formula & symmetry & theory & result \\
\hline
SrCo2O4 & Pmmn & r²SCAN+U & electron band mass 1.30 m0 \\
La2Ni3Ge5 & Ibam & r2SCAN & ħω_p (intraband, unscreened) 3.27 eV; minimum unscreened plasma energy over polarizations 2.35 eV; position of the lowest plasmon resonance 15.51 eV; solar absorptance of an opaque sample 45 %; visible light transmission (VLT) through a 10 nm film 25 %; bandwidth of hyperbolic dispersion 0.00 eV \\
C14H12F2N4O4 & Cc & r²SCAN+rVV10 & hole effective mass at 5 degrees from the crystallographic c direction 5.2 m0; hole effective mass at 5° from the normal to the bc plane 6.7 m0 \\
Cr4Mn2Ga3C3 & C2/c & r2SCAN & enthalpy of formation -0.13 eV/atom \\
FeThBr & P-3m1 & r²SCAN+rVV10 & density of states at the Fermi energy including spin-orbit interaction 0.37 per eV per atom \\
Rb3Th2PuSe6 & C2/m & r²SCAN+rVV10 & magnetization M 0.00 μ_B/atom \\
C14H20O5 & P21 & r²SCAN+rVV10 shifted to the HSE06 gap & refractive index at 589 nm normal to the ab plane 1.63; n_b(589 nm) 1.70; n_a(589 nm) 1.74 \\
Ba2Au7Ga & P-4m2 & r2SCAN & theoretical density 11.8 g cm⁻³ \\
In2TeSe2 & I41md & r²SCAN+rVV10 & splitting of the top two valence bands 0.00 eV \\
Sr3InSn3 & C2/m & r2SCAN & electric field gradient (EFG) V_zz at indium nuclei 2.10 ×10²¹ V/m²; (V_xx − V_yy)/V_zz at the In site 0.88; magnitude of the In quadrupole coupling constant 39.2 MHz; max. NQR freq. (In) 6.10 MHz \\
Ca3Ni8Zn & R3m & r2SCAN & second-order elastic constant C11 175 GPa; second-order elastic constant C12 83.7 GPa; second-order elastic constant C13 74.7 GPa; second-order elastic constant C33 192 GPa; second-order elastic constant C44 40.6 GPa; second-order elastic constant C14 -5.4 GPa \\
Ca3YSb2 & Immm & r²SCAN+rVV10 & reflectivity at 450 nm 37 %; reflectivity at 550 nm 33 %; reflectivity at 633 nm 31 %; reflectivity at 650 nm 31 % \\
V4CoPt5 & Pmmm & r2SCAN & density of electronic states at ε_F 0.68 per eV per atom \\
C22H26CdN4O6 & C2 & r²SCAN+rVV10 shifted to the HSE06 gap & static index of refraction (electronic only) 1.69; ε_∞ 2.85; RI at 589 nm 1.72; long-wavelength birefringence 0.106; birefringence at a wavelength of 589 nm 0.116; V-number 36 \\
LaLu3S6 & P21/m & r2SCAN & enthalpy of formation -2.39 eV/atom \\
NdIrGe2 & Immm & r2SCAN & bulk elastic modulus 127 GPa \\